compound & space group & method & reflectance (450 nm) [%] & reflectance (550 nm) [%] & reflectance (633 nm) [%] & reflectance (650 nm) [%] \\
\hline
Ga$_2$Ca$_3$Si$_2$ & #12 & r2SCAN meta-GGA & 41 & 39 & 45 & 46 \\
PbBa & #63 & r2SCAN meta-GGA & 52 & 47 & 44 & 44 \\